Mg3Zn2Sn [P4/mmm, No. 123], (110)-oriented surface, 11.7 Å film by r²SCAN+SOC → vacuum work function 3.97 eV
LiTaCoAl [F-43m, No. 216], neutral Al-on-Ta antisite defect, 32-atom cell, from the pure elements by r²SCAN+rVV10 → defect formation energy 0.84 eV
LaPdGaAl2, (100)-cut slab, about 9 Å thick ({100} on the underlying tetragonal axes), with In for the outermost Al by HSE06 → vacuum work function 4.10 eV
H2MnAsO5 [C2/c, No. 15], neutral missing O atom (next to 1 As and 1 Mn), 36-atom cell, from the pure elements by HSE06 (remark: not the ground state) → defect formation energy 2.68 eV
Ni2AlP [P2_1/c, No. 14], (001)-oriented surface, 7.8 Å film by HISS (remark: doubtful: it includes the strain energy of another functional's geometry) → γ_surf 2.15 J/m2
MgTi2O4 [R3m] by LDA → density of electronic states g(E) within roughly 0.4 eV on either side of the Fermi level 0.434 states/eV per atom
ZrCrTa2C4 [C2/m, No. 12] by HSE06 → calculated band gap 0.00 eV
SrY2Te4 [P2/m, No. 10], neutral H interstitial defect, 28-atom cell, from the pure elements by HSE06 (remark: doubtful: it includes the strain energy of another functional's geometry) → defect formation energy 1.91 eV
HfSeTe [C2/m, No. 12], 2D slab, 3 layers by rVV10 → cleavage energy 0.42 J/m2
MgHfPd2 [Fm-3m, No. 225], substitutional Ti impurity at the Hf site, 1 in 8 by r2SCAN → density of electronic states g(E) within roughly 0.4 eV on either side of the Fermi level 0.589 states/eV per atom
La2BiSbO4Te2 [Amm2, No. 38] by PBEsol → longitudinal sound speed in the polycrystalline material 3.950 km s⁻¹, transverse sound velocity v_t of the polycrystalline aggregate 2.130 km s⁻¹, elastic Debye temperature θ_D 260.3 K
IrIn3 [Cmcm], neutral In vacancy (12-fold site), 24-atom cell, In-rich by PET-MAD-S 1.6 (machine-learned potential) → defect formation energy 1.32 eV